First-principles data

RhIrBaC<sub>2</sub> (space group I-4m2); HSE06 hybrid DFT; bulk elastic modulus 134 GPa
W<sub>6</sub>TaTi (space group Amm2); HSE06 hybrid DFT; bulk elastic modulus 282 GPa
AlAuAgAsS<sub>4</sub> (space group P1); r2SCAN meta-GGA; bulk elastic modulus 36 GPa
In<sub>2</sub>GaAs<sub>2</sub>Bi (space group Cm); PET-OMAD-S (machine-learned potential); bulk elastic modulus 48 GPa
YInBr6 (space group C2); rVV10; bulk elastic modulus 15 GPa
Sn<sub>3</sub>BaO<sub>4</sub> (space group P-62c); MACE-MPA-0 (machine-learned potential); bulk elastic modulus 40 GPa
ScLaCS (space group R3m); DFT (PBEsol); bulk elastic modulus 104 GPa
CuRhIr<sub>2</sub> (space group I-4m2); SevenNet-0 (machine-learned potential); bulk elastic modulus 275 GPa
LuKO<sub>2</sub> (space group P6<sub>3</sub>/mmc); DFT (PBEsol); bulk elastic modulus 93 GPa
ZrTa5C6 (space group P-3m1); PET-OMat-S (machine-learned potential); bulk elastic modulus 292 GPa
Al<sub>3</sub>BP<sub>3</sub>As (space group Pmm2); PET-OMat-S (machine-learned potential); bulk elastic modulus 89 GPa
Al<sub>3</sub>RuTa<sub>2</sub> (space group R-3m); DFT (PBEsol); bulk elastic modulus 192 GPa